At the r2SCAN+rVV10 level, orthorhombic Cl2 Dy1 La1 O2 (No. 51) shows a density of 6.23 g/cm³ and an energy above competing phases of 14 meV/atom.
At the LAK level, Mg15Zn16Al2Si31P64 (C2) shows a density of 2.77 g/cm³ and an energy above competing phases of 18 meV/atom.
According to r²SCAN, cubic Cu3 Sb1 (No. 220) has a density of 8.35 g/cm³, an energy above competing phases of 90 meV/atom, a cohesive energy of 3.47 eV/atom and a states at Fermi level of 0.21 per eV per atom.
At the r2SCAN+rVV10 level, In19As14Te7 (P31m) shows a density of 5.59 g/cm³ and an energy above competing phases of 40 meV/atom.
At the r²SCAN level, Mg2ZnN2 (P63/mmc) shows a density of 3.44 g/cm³, an energy above competing phases of 18 meV/atom and a cohesive energy of 3.55 eV/atom.
At the LDA level, ScAu2Al (Fm-3m) shows a density of 11.54 g/cm³, an energy above competing phases of 8 meV/atom and a states at Fermi level of 0.46 per eV per atom.
According to r²SCAN, Hf4Tl2C3 (C2/m) has a density of 13.07 g/cm³, an energy above competing phases of 82 meV/atom, a cohesive energy of 6.57 eV/atom and a states at Fermi level of 0.49 per eV per atom.
At the r2SCAN+rVV10 level, orthorhombic S9 Ta4 (No. 51) shows a density of 6.49 g/cm³, an energy above competing phases of 28 meV/atom, a cohesive energy of 5.80 eV/atom and a states at Fermi level of 0.28 per eV per atom.